First-principles data

formula & symmetry & case & method & remark & result \\
\hline
bond scission in RuCl2(CO)3* to give RuCl2(CO)2* and CO* on Ru(0001) with a pre-existing CH3 adlayer of density 3.9 nm⁻² & - & surface cell area 1.02 nm² & harmonic transition-state theory on r2SCAN+rVV10//rev-vdW-DF2 & the same calculation in rev-vdW-DF2 missed its lab check on clean surfaces' barriers; it may split as it lands; may be too fast, as any rise to the separated fragments isn't counted & log10 of the forward rate coefficient in s⁻¹ at 200 °C 10.3; log10 of the forward rate coefficient in s⁻¹ at 300 °C 10.7; log10 of the forward rate coefficient in s⁻¹ at 400 °C 10.9 \\
parallel-stacked bilayer PbBr$_2$ of CdI$_2$ type with AbC–AbC layer sequence & - & sites lettered from the bottom, anions in capitals & HSE06 on r2SCAN+rVV10 geometries & not checked against measurements & calculated band gap 3.50 eV \\
hydroxylated m-ZrO$_2$(001) at a bridging OH coverage of 7.5 nm⁻² & - & surface O atom (bonded to 2 Zr, and to Ta of the adsorbate; 0.6 Å below the adsorbate-free surface's top heavy atom; one of 2 alike) beside the adsorbed product of the step O-H* + Ta(NtBu)(NEt2)3 → O-Ta(NtBu)(NEt2)2* + HNEt2, coverage 0.93 per nm² & r2SCAN on r2SCAN+rVV10 geometries & the product may have lower forms & O Bader charge (ground state) -1.32 e; Bader charge on O in the core-hole state, including the charge of the hole -0.82 e; range of initial-state O 1s core-level shifts among like atoms (max − min) 0.16 eV \\
monoclinic HfO2 & P21/c & F on O's site next to Sn on Hf's site, charge 0, spin 1/2, on the O site with 3 Hf at a mean 2.08 Å, about C1 symmetry, nucleus: O with 3 Hf at 2.13 to 2.21 Å and 1 Sn at 2.21 Å, 2.21 Å from the atom with the most spin & HSE06 & this charge is never the stable one & ¹⁷O principal hyperfine coupling constant (smallest in magnitude) -81.6 MHz; intermediate-magnitude principal value of the ¹⁷O hyperfine tensor -82.1 MHz; ¹⁷O principal hyperfine coupling constant (largest in magnitude) -121 MHz; core-polarization contribution to the ¹⁷O isotropic hyperfine coupling constant 9.41 MHz \\
the gas-phase dissociative ionization e⁻ + RuH(iPr-amd)(CO)2 → Ru(iPr-amd)(CO)2 + H⁺ + 2 e⁻ & - & iPr-amd: N,N'-diisopropylacetamidinato & r2SCAN-D4//ωB97X-D3(BJ) & not checked against measurements & thermochemical threshold at 0 K 16.44 eV \\
beta-Si3N4 & P63/m & interstitial Fe, charge +2, 4 unpaired electrons & r2SCAN & rough, as an atom is too loosely held to be harmonic & smallest eigenvalue of the on-site force-constant matrix of Fe 1.6 eV/Å²; on-site force constant of Fe along the intermediate principal axis 6.7 eV/Å²; largest eigenvalue of the on-site force-constant matrix of Fe 6.9 eV/Å² \\
HfZrO$_4$ & #7 & O$_{\mathrm{i}}$-O$_{\mathrm{i}}$ complex, polar orthorhombic phase, Hf and Zr in alternate (001) planes, charge +2, at a 3-fold site of O, C1 symmetry, local vibrational mode: the 2nd highest of 3, mainly a stretch of O-O & HSE06 at r2SCAN's lattice & its lab check passed, but had no case like this; the structure may be metastable in r2SCAN & harmonic mode frequency ω (96-site supercell, Brillouin zone sampled at one point) 1007 cm-1 \\
Ni(CH$_2$CHCH$_2$)(ads) → Ni(ads) + CH$_2$CHCH$_2$(ads) on NiSi$_2$(111), Si termination, Si precoverage 7.8 nm⁻² & - & 1.15 nm² cell & RPBE//rev-vdW-DF2 & the saddle has no imaginary mode on a rigid slab; DFT didn't follow the whole path; the clean surface's value is doubtful; it binds differently on the clean surface & transition-state energy relative to that on the clean surface, both referenced to the gas phase 0.58 eV \\